Computed values

CaNb2IrPt (space group Fmm2) by PET-OMAD-S (machine-learned potential) (remark: doubtful: the cell and its end members may not have kept one structure) => formation energy referenced to the I4/mmm phases of CaNb2Ir2 and CaNb2Pt2 11.59 meV atom⁻¹
ordered Sc0.2In0.4Ga0.4N (space group Cm), Si substituting for In (Si_In) (site 2 of 2), site fraction 1/6 by DFT (r2SCAN) => cell length a 11.02 angstrom, b-axis length 3.335 angstrom, cell length c 8.229 angstrom, mean distance between the dopant and its 4 nearest neighbours 1.783 angstrom, change in cell volume per atom -2.728 %
La2InGe2 (space group P4/mbm), Hg substituting for In, 1 in 6 by hybrid DFT (HSE06) => electronic DOS in a window of about ±0.4 eV centered on the Fermi energy 0.373 states/eV per atom
ordered Mg0.5Hg0.5O (001) surface (space group C2/c), 8.0 Å thick film by DFT (r2SCAN) => surface energy γ 0.4 J/m²
YMn2PN (100) surface (space group Cmcm), 7.1 Å thick film by DFT-LDA => net magnetic moment μ 1.1 Bohr magnetons per atom
Y4Rh3Au (space group P4/mmm), neutral Au antisite on the Rh site (Au_Rh) (site 1 of 2), vs. pure elements, 32 atoms/cell by PET-OMAD-S (machine-learned potential) => formation energy 0.0 eV
2H-WSe2 (space group P63/mmc), Cr substituting for W (Cr_W), site fraction 1/8 by GAM (remark: doubtful: it includes the strain energy of another functional's geometry) => energy of substitution 0.4 eV
Sc4SnC2Se (space group P-6m2), neutral Sn antisite on the Se site (Sn_Se), vs. pure elements, 32 atoms/cell by hybrid DFT (HSE06) (remark: doubtful: it includes the strain energy of another functional's geometry) => formation energy 4.3 eV